Computed values

At the r2SCAN+rVV10 level, Na4SnS4 in P-421c shows a cell volume per atom of 23.2 A^3/atom.